Computed values

At the PET-MAD-S 1.6 (machine-learned potential) level, AuZn2Sn intermetallic (P4/mmm, tetragonal) shows a ΔHf of 0.0 eV per atom.